DFT results

Compound, Space group, Functional, DOS near EF (about ±0.2 eV) [states/eV per atom]
Cd2Ni3Si, "R-3m, #166", MN12-L, 0.383